When MgCd2ZnSb4 in P21 (temperature: 300) is calculated with r2SCAN, the κ$_{L}$ along the highest-κ direction at 300 K (r2SCAN, BTE) is 1.30 W/m·K, the isotopically pure average lattice thermal conductivity at 300 K (r2SCAN, BTE) is 1.18 W/m·K, the r2SCAN BTE 4ph share of heat-carrying phonon scattering at T = 300 K is 11.2 %, the thermal-conductivity-weighted median phonon mean free path at 300 K from r2SCAN BTE calculations is 85.8 nm, the lattice thermal conductivity along the a axis at 300 K from the Boltzmann transport equation with r2SCAN is 1.04 W/m·K and the r2SCAN lattice thermal conductivity κ$_{L}$ in the b direction at 300 K from the phonon Boltzmann equation is 1.19 W/m·K.
We ran r²SCAN+rVV10 on Cs2RbBiTe3 in Pnma and found that its κ$_{L}$ along the highest-κ direction at 300 K (r2SCAN, BTE) is 0.28 W/m·K.
When PON in Cc (temperature: 300) is calculated with r2SCAN, the κ$_{L}$ along the highest-κ direction at 300 K (r2SCAN, BTE) is 54.86 W/m·K, the isotopically pure average lattice thermal conductivity at 300 K (r2SCAN, BTE) is 52.17 W/m·K, the r2SCAN BTE 4ph share of heat-carrying phonon scattering at T = 300 K is 9.0 %, the thermal-conductivity-weighted median phonon mean free path at 300 K from r2SCAN BTE calculations is 49.9 nm, the lattice thermal conductivity along the a axis at 300 K from the Boltzmann transport equation with r2SCAN is 52.70 W/m·K and the r2SCAN lattice thermal conductivity κ$_{L}$ in the b direction at 300 K from the phonon Boltzmann equation is 52.88 W/m·K.
We ran r2SCAN on CaSi$_{2}$B$_{2}$O$_{8}$ in P$\bar{1}$ and found that its κ$_{L}$ along the highest-κ direction at 300 K (r2SCAN, BTE) is 4.55 W/m·K.
When MgSc$_{6}$SiO$_{12}$ in R$\bar{3}$ (temperature: 300) is calculated with r2SCAN, the κ$_{L}$ along the highest-κ direction at 300 K (r2SCAN, BTE) is 16.93 W/m·K, the isotopically pure average lattice thermal conductivity at 300 K (r2SCAN, BTE) is 16.85 W/m·K, the r2SCAN BTE 4ph share of heat-carrying phonon scattering at T = 300 K is 2.1 %, the thermal-conductivity-weighted median phonon mean free path at 300 K from r2SCAN BTE calculations is 60.5 nm, the lattice thermal conductivity along the a axis at 300 K from the Boltzmann transport equation with r2SCAN is 16.75 W/m·K and the r2SCAN lattice thermal conductivity κ$_{L}$ in the b direction at 300 K from the phonon Boltzmann equation is 16.75 W/m·K.
We ran r2SCAN on Cu2AgSnP7 in P21 and found that its κ$_{L}$ along the highest-κ direction at 300 K (r2SCAN, BTE) is 2.21 W/m·K.
When Rb$_{3}$TlNd$_{4}$Te$_{8}$ in R$\bar{3}$m (temperature: 300) is calculated with r²SCAN+rVV10, the κ$_{L}$ along the highest-κ direction at 300 K (r2SCAN, BTE) is 1.09 W/m·K, the isotopically pure average lattice thermal conductivity at 300 K (r2SCAN, BTE) is 1.04 W/m·K, the r2SCAN+rVV10 four-phonon scattering fraction for heat-carrying modes at 300 K is 18 %, the thermal-conductivity-weighted median phonon mean free path at 300 K from r2SCAN BTE calculations is 5.2 nm, the lattice thermal conductivity along the a axis at 300 K from the Boltzmann transport equation with r2SCAN is 1.09 W/m·K and the r2SCAN lattice thermal conductivity κ$_{L}$ in the b direction at 300 K from the phonon Boltzmann equation is 1.09 W/m·K.
We ran r2SCAN on Lu$_{2}$O$_{3}$ in Pbcn and found that its κ$_{L}$ along the highest-κ direction at 300 K (r2SCAN, BTE) is 10.31 W/m·K.
When LiZr$_{2}$Rh$_{2}$CuPbSn in R3m (temperature: 300) is calculated with r²SCAN+rVV10, the κ$_{L}$ along the highest-κ direction at 300 K (r2SCAN, BTE) is 1.29 W/m·K, the isotopically pure average lattice thermal conductivity at 300 K (r2SCAN, BTE) is 1.24 W/m·K, the r2SCAN BTE 4ph share of heat-carrying phonon scattering at T = 300 K is 26.8 %, the thermal-conductivity-weighted median phonon mean free path at 300 K from r2SCAN BTE calculations is 12.8 nm, the lattice thermal conductivity along the a axis at 300 K from the Boltzmann transport equation with r2SCAN is 1.19 W/m·K and the r2SCAN lattice thermal conductivity κ$_{L}$ in the b direction at 300 K from the phonon Boltzmann equation is 1.19 W/m·K.
We ran r²SCAN+rVV10 on Cs$_{2}$AgNbTe$_{4}$ in Fddd (temperature: 300) and found that its κ$_{L}$ along the highest-κ direction at 300 K (r2SCAN, BTE) is 0.78 W/m·K, its isotopically pure average lattice thermal conductivity at 300 K (r2SCAN, BTE) is 0.48 W/m·K, its r2SCAN BTE 4ph share of heat-carrying phonon scattering at T = 300 K is 14.7 %, its thermal-conductivity-weighted median phonon mean free path at 300 K from r2SCAN BTE calculations is 13.8 nm, its lattice thermal conductivity along the a axis at 300 K from the Boltzmann transport equation with r2SCAN is 0.78 W/m·K and its r2SCAN lattice thermal conductivity κ$_{L}$ in the b direction at 300 K from the phonon Boltzmann equation is 0.40 W/m·K.
We ran r²SCAN+rVV10 on ZnBe2Se3 in Cc (temperature: 300, grain: 20) and found that its κ$_{L}$ along the highest-κ direction at 300 K (r2SCAN, BTE) is 20.97 W/m·K, its isotopically pure average lattice thermal conductivity at 300 K (r2SCAN, BTE) is 21.40 W/m·K, its r2SCAN BTE 4ph share of heat-carrying phonon scattering at T = 300 K is 6.1 %, its thermal-conductivity-weighted median phonon mean free path at 300 K from r2SCAN BTE calculations is 206.3 nm, its lattice thermal conductivity along the a axis at 300 K from the Boltzmann transport equation with r2SCAN is 20.14 W/m·K and its r2SCAN lattice thermal conductivity κ$_{L}$ in the b direction at 300 K from the phonon Boltzmann equation is 18.11 W/m·K.
When MgCo$_{2}$O$_{4}$ in Pnma is calculated with r2SCAN, the κ$_{L}$ along the highest-κ direction at 300 K (r2SCAN, BTE) is 26.19 W/m·K and the κ$_{lat}$/α$_{linear}$ (r2SCAN, 300 K) is 2.00 MW/m.
We ran r²SCAN+rVV10 on SiTeS in P2$_{1}$/c and found that its κ$_{L}$ along the highest-κ direction at 300 K (r2SCAN, BTE) is 3.23 W/m·K.
When TiO2 (tetragonal) is measured, the thermal conductivity is 8.4 W/(m K) (single crystal, in the basal plane, 298 K). When TiO$_{2}$ in C2/m (temperature: 300) is calculated with r2SCAN, the κ$_{L}$ along the highest-κ direction at 300 K (r2SCAN, BTE) is 8.77 W/m·K, the isotopically pure average lattice thermal conductivity at 300 K (r2SCAN, BTE) is 5.63 W/m·K, the r2SCAN BTE 4ph share of heat-carrying phonon scattering at T = 300 K is 7.8 %, the thermal-conductivity-weighted median phonon mean free path at 300 K from r2SCAN BTE calculations is 38.4 nm, the lattice thermal conductivity along the a axis at 300 K from the Boltzmann transport equation with r2SCAN is 4.02 W/m·K and the r2SCAN lattice thermal conductivity κ$_{L}$ in the b direction at 300 K from the phonon Boltzmann equation is 8.77 W/m·K.
When CuPt-ordered In$_{2}$AsP (temperature: 300) is calculated with r²SCAN+rVV10, the κ$_{L}$ along the highest-κ direction at 300 K (r2SCAN, BTE) is 33.99 W/m·K, the isotopically pure average lattice thermal conductivity at 300 K (r2SCAN, BTE) is 33.39 W/m·K, the r2SCAN BTE 4ph share of heat-carrying phonon scattering at T = 300 K is 31.0 %, the thermal-conductivity-weighted median phonon mean free path at 300 K from r2SCAN BTE calculations is 676.3 nm, the lattice thermal conductivity along the a axis at 300 K from the Boltzmann transport equation with r2SCAN is 32.94 W/m·K and the r2SCAN lattice thermal conductivity κ$_{L}$ in the b direction at 300 K from the phonon Boltzmann equation is 32.94 W/m·K.
When HfSnTe3 in Fddd (temperature: 300) is calculated with r2SCAN, the κ$_{L}$ along the highest-κ direction at 300 K (r2SCAN, BTE) is 1.61 W/m·K, the isotopically pure average lattice thermal conductivity at 300 K (r2SCAN, BTE) is 1.18 W/m·K, the r2SCAN BTE 4ph share of heat-carrying phonon scattering at T = 300 K is 8.6 %, the thermal-conductivity-weighted median phonon mean free path at 300 K from r2SCAN BTE calculations is 35.2 nm, the lattice thermal conductivity along the a axis at 300 K from the Boltzmann transport equation with r2SCAN is 0.80 W/m·K and the r2SCAN lattice thermal conductivity κ$_{L}$ in the b direction at 300 K from the phonon Boltzmann equation is 1.61 W/m·K.
We ran r2SCAN on ZrSn$_{3}$O$_{8}$ in Pmn2$_{1}$ and found that its κ$_{L}$ along the highest-κ direction at 300 K (r2SCAN, BTE) is 31.80 W/m·K.
When Ag$_{2}$In$_{2}$Te$_{3}$Se in C2 is calculated with r²SCAN+rVV10, the κ$_{L}$ along the highest-κ direction at 300 K (r2SCAN, BTE) is 1.16 W/m·K.
When PdPtS$_{2}$ in P4$_{2}$/m (temperature: 300) is calculated with r2SCAN, the κ$_{L}$ along the highest-κ direction at 300 K (r2SCAN, BTE) is 24.42 W/m·K, the isotopically pure average lattice thermal conductivity at 300 K (r2SCAN, BTE) is 25.84 W/m·K, the r2SCAN BTE 4ph share of heat-carrying phonon scattering at T = 300 K is 12.6 %, the thermal-conductivity-weighted median phonon mean free path at 300 K from r2SCAN BTE calculations is 163.6 nm, the lattice thermal conductivity along the a axis at 300 K from the Boltzmann transport equation with r2SCAN is 23.35 W/m·K and the r2SCAN lattice thermal conductivity κ$_{L}$ in the b direction at 300 K from the phonon Boltzmann equation is 23.35 W/m·K.
We ran r2SCAN on chalcopyrite BeSiN$_{2}$ in I$\bar{4}$2d (temperature: 300) and found that its κ$_{L}$ along the highest-κ direction at 300 K (r2SCAN, BTE) is 204.44 W/m·K, its isotopically pure average lattice thermal conductivity at 300 K (r2SCAN, BTE) is 187.06 W/m·K, its r2SCAN BTE 4ph share of heat-carrying phonon scattering at T = 300 K is 2.2 %, its thermal-conductivity-weighted median phonon mean free path at 300 K from r2SCAN BTE calculations is 178.7 nm, its lattice thermal conductivity along the a axis at 300 K from the Boltzmann transport equation with r2SCAN is 166.30 W/m·K and its r2SCAN lattice thermal conductivity κ$_{L}$ in the b direction at 300 K from the phonon Boltzmann equation is 166.30 W/m·K.
We ran r2SCAN on Rb$_{2}$Pd$_{3}$Te$_{4}$ in Fmmm (temperature: 300) and found that its κ$_{L}$ along the highest-κ direction at 300 K (r2SCAN, BTE) is 0.71 W/m·K, its isotopically pure average lattice thermal conductivity at 300 K (r2SCAN, BTE) is 0.53 W/m·K, its r2SCAN BTE 4ph share of heat-carrying phonon scattering at T = 300 K is 19.0 %, its thermal-conductivity-weighted median phonon mean free path at 300 K from r2SCAN BTE calculations is 9.0 nm, its lattice thermal conductivity along the a axis at 300 K from the Boltzmann transport equation with r2SCAN is 0.71 W/m·K and its r2SCAN lattice thermal conductivity κ$_{L}$ in the b direction at 300 K from the phonon Boltzmann equation is 0.63 W/m·K.
We ran r2SCAN on PbThTe$_{3}$ in Fddd (temperature: 300) and found that its κ$_{L}$ along the highest-κ direction at 300 K (r2SCAN, BTE) is 0.78 W/m·K, its isotopically pure average lattice thermal conductivity at 300 K (r2SCAN, BTE) is 0.64 W/m·K, its r2SCAN BTE 4ph share of heat-carrying phonon scattering at T = 300 K is 11.3 %, its thermal-conductivity-weighted median phonon mean free path at 300 K from r2SCAN BTE calculations is 29.7 nm, its lattice thermal conductivity along the a axis at 300 K from the Boltzmann transport equation with r2SCAN is 0.48 W/m·K and its r2SCAN lattice thermal conductivity κ$_{L}$ in the b direction at 300 K from the phonon Boltzmann equation is 0.78 W/m·K.
When CaPb$_{4}$Se$_{5}$ in I4/mmm (temperature: 300) is calculated with r²SCAN+rVV10, the κ$_{L}$ along the highest-κ direction at 300 K (r2SCAN, BTE) is 1.77 W/m·K, the isotopically pure average lattice thermal conductivity at 300 K (r2SCAN, BTE) is 1.56 W/m·K, the r2SCAN BTE 4ph share of heat-carrying phonon scattering at T = 300 K is 13.5 %, the thermal-conductivity-weighted median phonon mean free path at 300 K from r2SCAN BTE calculations is 5.7 nm, the lattice thermal conductivity along the a axis at 300 K from the Boltzmann transport equation with r2SCAN is 1.77 W/m·K and the r2SCAN lattice thermal conductivity κ$_{L}$ in the b direction at 300 K from the phonon Boltzmann equation is 1.77 W/m·K.
When stannite Cu2HgSiTe4 in I-42m (temperature: 300) is calculated with r2SCAN, the κ$_{L}$ along the highest-κ direction at 300 K (r2SCAN, BTE) is 2.69 W/m·K, the isotopically pure average lattice thermal conductivity at 300 K (r2SCAN, BTE) is 2.51 W/m·K, the r2SCAN BTE 4ph share of heat-carrying phonon scattering at T = 300 K is 20.9 %, the thermal-conductivity-weighted median phonon mean free path at 300 K from r2SCAN BTE calculations is 92.1 nm, the lattice thermal conductivity along the a axis at 300 K from the Boltzmann transport equation with r2SCAN is 2.69 W/m·K and the r2SCAN lattice thermal conductivity κ$_{L}$ in the b direction at 300 K from the phonon Boltzmann equation is 2.69 W/m·K.
When AuSiAs in R3m (temperature: 300) is calculated with r2SCAN, the κ$_{L}$ along the highest-κ direction at 300 K (r2SCAN, BTE) is 17.48 W/m·K, the isotopically pure average lattice thermal conductivity at 300 K (r2SCAN, BTE) is 13.46 W/m·K, the r2SCAN BTE 4ph share of heat-carrying phonon scattering at T = 300 K is 27.4 %, the thermal-conductivity-weighted median phonon mean free path at 300 K from r2SCAN BTE calculations is 34.8 nm, the lattice thermal conductivity along the a axis at 300 K from the Boltzmann transport equation with r2SCAN is 11.38 W/m·K and the r2SCAN lattice thermal conductivity κ$_{L}$ in the b direction at 300 K from the phonon Boltzmann equation is 11.38 W/m·K.
When Zn$_{2}$SnP$_{2}$Te in I$\bar{4}$m2 (temperature: 300) is calculated with r²SCAN+rVV10, the κ$_{L}$ along the highest-κ direction at 300 K (r2SCAN, BTE) is 22.38 W/m·K, the isotopically pure average lattice thermal conductivity at 300 K (r2SCAN, BTE) is 20.38 W/m·K, the r2SCAN BTE 4ph share of heat-carrying phonon scattering at T = 300 K is 17.0 %, the thermal-conductivity-weighted median phonon mean free path at 300 K from r2SCAN BTE calculations is 198.5 nm, the lattice thermal conductivity along the a axis at 300 K from the Boltzmann transport equation with r2SCAN is 22.38 W/m·K and the r2SCAN lattice thermal conductivity κ$_{L}$ in the b direction at 300 K from the phonon Boltzmann equation is 22.38 W/m·K.
We ran r²SCAN+rVV10 on MgCdCl4 in P2/m (temperature: 300) and found that its κ$_{L}$ along the highest-κ direction at 300 K (r2SCAN, BTE) is 4.43 W/m·K, its isotopically pure average lattice thermal conductivity at 300 K (r2SCAN, BTE) is 2.91 W/m·K, its r2SCAN BTE 4ph share of heat-carrying phonon scattering at T = 300 K is 10.0 %, its thermal-conductivity-weighted median phonon mean free path at 300 K from r2SCAN BTE calculations is 22.6 nm, its lattice thermal conductivity along the a axis at 300 K from the Boltzmann transport equation with r2SCAN is 3.28 W/m·K and its r2SCAN lattice thermal conductivity κ$_{L}$ in the b direction at 300 K from the phonon Boltzmann equation is 4.43 W/m·K.
When tetragonal TlInSe2 in I4/mcm (temperature: 300) is calculated with r²SCAN+rVV10, the κ$_{L}$ along the highest-κ direction at 300 K (r2SCAN, BTE) is 1.49 W/m·K, the isotopically pure average lattice thermal conductivity at 300 K (r2SCAN, BTE) is 0.75 W/m·K, the r2SCAN BTE 4ph share of heat-carrying phonon scattering at T = 300 K is 32.0 %, the thermal-conductivity-weighted median phonon mean free path at 300 K from r2SCAN BTE calculations is 4.2 nm, the lattice thermal conductivity along the a axis at 300 K from the Boltzmann transport equation with r2SCAN is 0.38 W/m·K and the r2SCAN lattice thermal conductivity κ$_{L}$ in the b direction at 300 K from the phonon Boltzmann equation is 0.38 W/m·K.
We ran r2SCAN on InBr$_{3}$ in Fddd (temperature: 300) and found that its κ$_{L}$ along the highest-κ direction at 300 K (r2SCAN, BTE) is 1.30 W/m·K, its isotopically pure average lattice thermal conductivity at 300 K (r2SCAN, BTE) is 1.04 W/m·K, its r2SCAN BTE 4ph share of heat-carrying phonon scattering at T = 300 K is 13.0 %, its thermal-conductivity-weighted median phonon mean free path at 300 K from r2SCAN BTE calculations is 18.9 nm, its lattice thermal conductivity along the a axis at 300 K from the Boltzmann transport equation with r2SCAN is 0.69 W/m·K and its r2SCAN lattice thermal conductivity κ$_{L}$ in the b direction at 300 K from the phonon Boltzmann equation is 1.11 W/m·K.
We ran r2SCAN on ZnGeN2 in I-42d (temperature: 300) and found that its κ$_{L}$ along the highest-κ direction at 300 K (r2SCAN, BTE) is 69.26 W/m·K, its isotopically pure average lattice thermal conductivity at 300 K (r2SCAN, BTE) is 70.05 W/m·K, its r2SCAN BTE 4ph share of heat-carrying phonon scattering at T = 300 K is 3.5 %, its thermal-conductivity-weighted median phonon mean free path at 300 K from r2SCAN BTE calculations is 320.7 nm, its lattice thermal conductivity along the a axis at 300 K from the Boltzmann transport equation with r2SCAN is 61.56 W/m·K and its r2SCAN lattice thermal conductivity κ$_{L}$ in the b direction at 300 K from the phonon Boltzmann equation is 61.56 W/m·K.
When LaCo4Sn3Sb9 in R3 (temperature: 300) is calculated with r²SCAN+rVV10, the κ$_{L}$ along the highest-κ direction at 300 K (r2SCAN, BTE) is 4.36 W/m·K, the isotopically pure average lattice thermal conductivity at 300 K (r2SCAN, BTE) is 4.09 W/m·K, the r2SCAN BTE 4ph share of heat-carrying phonon scattering at T = 300 K is 8.0 %, the thermal-conductivity-weighted median phonon mean free path at 300 K from r2SCAN BTE calculations is 61.0 nm, the lattice thermal conductivity along the a axis at 300 K from the Boltzmann transport equation with r2SCAN is 3.91 W/m·K and the r2SCAN lattice thermal conductivity κ$_{L}$ in the b direction at 300 K from the phonon Boltzmann equation is 3.91 W/m·K.
We ran r²SCAN+rVV10 on Tl$_{2}$In$_{10}$Sn$_{3}$Te$_{19}$ in C2 (temperature: 300) and found that its κ$_{L}$ along the highest-κ direction at 300 K (r2SCAN, BTE) is 0.29 W/m·K, its isotopically pure average lattice thermal conductivity at 300 K (r2SCAN, BTE) is 0.26 W/m·K, its r2SCAN BTE 4ph share of heat-carrying phonon scattering at T = 300 K is 15.1 %, its thermal-conductivity-weighted median phonon mean free path at 300 K from r2SCAN BTE calculations is 34.0 nm, its lattice thermal conductivity along the a axis at 300 K from the Boltzmann transport equation with r2SCAN is 0.29 W/m·K and its r2SCAN lattice thermal conductivity κ$_{L}$ in the b direction at 300 K from the phonon Boltzmann equation is 0.24 W/m·K.